Computed values

With r2SCAN meta-GGA, we obtain for w-BAs a distance to the next valence band of 0.00 eV.
Calculations on NaBaNdSi3O9 (P212121) with r2SCAN meta-GGA yield a distance to the next valence band of 0.00 eV.
With r2SCAN+rVV10, we obtain for CsAuBr2F (No. 139) a distance to the next valence band of 1.01 eV.
With r2SCAN+rVV10, we obtain for AgCdTeBr (No. 160) a distance to the next valence band of 0.00 eV.
Calculations on C10H18N2S2 (No. 15) with r2SCAN+rVV10 yield a distance to the next valence band of 0.00 eV.
Calculations on ordered Na0.5Li0.5Br (No. 122) with r2SCAN+rVV10 yield a distance to the next valence band of 0.02 eV.
With r2SCAN+rVV10, we obtain for C5H12Br3Cu2N (P-1) a distance to the next valence band of 0.00 eV.
With r2SCAN+rVV10, we obtain for C6O3N6 (No. 176) a distance to the next valence band of 0.00 eV.
Calculations on HgSnF6 (R-3) with r2SCAN meta-GGA yield a distance to the next valence band of 0.00 eV.
With r2SCAN meta-GGA, we obtain for Na2Hg2OsO6 (No. 12) a distance to the next valence band of 1.35 eV.
Calculations on thortveitite (Sc2Si2O7) with r2SCAN meta-GGA yield a distance to the next valence band of 0.03 eV.
Calculations on TlBrO4 (No. 62) with r2SCAN meta-GGA yield a distance to the next valence band of 0.04 eV.
Calculations on MgV2Te2O10 (No. 2) with r2SCAN meta-GGA yield a distance to the next valence band of 0.51 eV.
Calculations on CsSb2 (No. 12) with r2SCAN+rVV10 yield a distance to the next valence band of 0.65 eV.
Calculations on Li3AtCl2 (No. 44) with r2SCAN meta-GGA yield a distance to the next valence band of 0.93 eV.
Calculations on Mg3Sn(CO3)4 (R32) with r2SCAN meta-GGA yield a distance to the next valence band of 0.82 eV.
With r2SCAN meta-GGA, we obtain for In2F3 (No. 12) a distance to the next valence band of 2.05 eV.
With r2SCAN+rVV10, we obtain for C4H14F6N8S2Si (No. 2) a distance to the next valence band of 0.00 eV.
With r2SCAN meta-GGA, we obtain for Pb2MoO5 (C2/m) a distance to the next valence band of 0.21 eV.
Calculations on K2AgIrCl6 (No. 148) with r2SCAN+rVV10 yield a distance to the next valence band of 0.07 eV.
With r2SCAN meta-GGA, we obtain for Li4PoO5 (No. 2) a distance to the next valence band of 0.00 eV.
Calculations on Li2MgH4 (No. 55) with r2SCAN meta-GGA yield a distance to the next valence band of 0.27 eV.
Calculations on C10H6Br4Cl2HgN2 (No. 117) with r2SCAN+rVV10 yield a distance to the next valence band of 0.00 eV.
Calculations on Bi2O(SO4)2 (No. 2) with r2SCAN meta-GGA yield a distance to the next valence band of 0.00 eV.